First-principles data

Hf2ZrCN (space group R3m)
functional: GGA-PBEsol
lowest zone-center optical phonon frequency (negative if imaginary): 96.74 cm^-1

AlIn3P3Sb (space group Pm), -2.4% uniaxial strain along [100]
functional: r²SCAN
lowest zone-center optical phonon frequency (negative if imaginary): 49.11 cm^-1